Simulation summary

[r²SCAN] As1 Rh2 Sn1 (P21/c, No. 14): N(E_F) = 0.18 per eV per atom
[r²SCAN+rVV10] C12H16N2O4 (P-1, No. 2): 2p orbital population per C atom (occupied states) = 2.8, centroid of the occupied C 2p PDOS (E_VBM = 0) = -5.18 eV, 1s orbital population per H atom (occupied states) = 0.7, centroid of the occupied H 1s PDOS (E_VBM = 0) = -5.47 eV, 2p orbital population per O atom (occupied states) = 4.4, centroid of the occupied O 2p PDOS (E_VBM = 0) = -4.09 eV